gamma-palladous chloride, two-dimensional crystal, 2 layers
functional: DFT-HSE06
calculated band gap: 2.2 eV

WNi2Cu (space group P4/mmm, No. 123)
functional: DFT-HSE06
calculated band gap: 0.0 eV